DFT results

With r2SCAN, we obtain for MgPd2Sn2 (space group Pmmn) a DOS at the Fermi level of 0.29 per eV per atom.
With r2SCAN, we obtain for orthorhombic Al₅La₂Pt₃ (space group Cmc2₁) a DOS at the Fermi level of 0.53 per eV per atom.